{"compound": "ordered NiGe0.25Si0.75", "space_group": "Pm", "method": "PET-OMat-S (machine-learned potential)", "remark": "without LO-TO splitting", "highest Γ-point phonon frequency [cm-1]": 393}
{"compound": "GaS", "space_group": "P-6m2", "system": "-1.5% biaxial strain in the (0001) plane", "method": "PBE+D3(BJ)", "remark": "without LO-TO splitting", "highest Γ-point phonon frequency [cm-1]": 369, "lab value": "unstrained GaS (β, P63/mmc): highest zone-centre phonon 360.7 cm⁻¹ (298 K, A1g mode, Raman)"}
{"compound": "GaBP2", "space_group": "P-4m2", "system": "constrained to the InBP2 lattice", "method": "PBEsol", "remark": "without LO-TO splitting", "highest Γ-point phonon frequency [cm-1]": 594}
{"compound": "intermetallic Fe2Co2PtAu3", "space_group": "P4mm", "method": "MACE-MPA-0 (machine-learned potential)", "remark": "without LO-TO splitting", "highest Γ-point phonon frequency [cm-1]": 201}